At the PBEsol on HSE06 geometries level, Sc on Ga's site next to a vacancy of Ga in wurtzite GaN (space group P63mc) (charge -2, spin 1/2, about C1 symmetry, nucleus: Ga with 4 N at 1.95 Å, 3.49 Å from the atom with the most spin) (remark: the isotropic part lacks core polarization) shows an isotropic ⁶⁹Ga hyperfine coupling a of -9.05 MHz and an axial ⁶⁹Ga hyperfine coupling b (A∥ = a + 2b) of 0.41 MHz. According to DFT-HSE06, a Tc-on-Ga substitution in beta-gallia (charge +2, spin 1, on the Ga site with 6 O at a mean 2.00 Å, about C1 symmetry, nucleus: Ga with 6 O at 1.91 to 2.16 Å, 3.14 Å from the atom with the most spin) (remark: the isotropic part lacks core polarization) has an isotropic ⁶⁹Ga hyperfine coupling a of 42.3 MHz and an axial ⁶⁹Ga hyperfine coupling b (A∥ = a + 2b) of 1.89 MHz.